First-principles data

crystal  symmetry  theory  calculated VBM–CBM gap [eV]
trigonal AlInCu₂O₄  P-3m1, #164  r2SCAN+D3(BJ)-ATM  1.03